DFT results

[HSE06 hybrid DFT] wurtzite GaN (#186), O-vacancy pair (ON–VGa), charge -1, spin 1/2, about C1 symmetry, nucleus: Ga with 4 N at 1.92 to 1.96 Å, 1.92 Å from the atom with the most spin (remark: the isotropic part lacks core polarization): ⁶⁹Ga isotropic hyperfine coupling = -101 MHz, anisotropic part (A∥ − a_iso)/2 of the ⁶⁹Ga hyperfine interaction = 0.94 MHz
[HSE06 hybrid DFT] β-Ga2O3 (C2/m), interstitial O, charge -1, spin 1/2, about Ci symmetry, nucleus: Ga with 6 O at 1.93 to 2.15 Å, 2.53 Å from the atom with the most spin, mean of 2 alike (remark: this charge is never the stable one; the isotropic part lacks core polarization): ⁶⁹Ga isotropic hyperfine coupling = -32.8 MHz, anisotropic part (A∥ − a_iso)/2 of the ⁶⁹Ga hyperfine interaction = -0.91 MHz